Simulation summary

[r2SCAN+D3(BJ)] ordered Sn₀.₂₅Si₀.₇₅O₂ [No. 71], neutral silicon vacancy (site 1 of 2), 48-atom supercell, elemental reference states: ΔEf = 14.1 eV
[rev-vdW-DF2] MoVSeTe₃ [No. 156], neutral antisite molybdenum on the tellurium sublattice (site 3 of 3), 24-atom host supercell (remark: doubtful): net spin magnetization integrated over the cell = 2.65 μ_B
[PBEsol] WMo2 [Fmmm], (010) surface, 8.9 Å film: γ_surf = 3.2 J/m2
[PBE] Cd₂SeSO₈ [No. 38]: lattice parameter a = 7.356 Å, unit-cell edge length b = 5.560 Å, lattice parameter c = 8.530 Å, mass per unit volume = 4.416 g/cm³, mean nearest-neighbour (NN) spacing = 1.696 Å, average distance d_avg from Cd to the 6 nearest atoms = 2.344 Å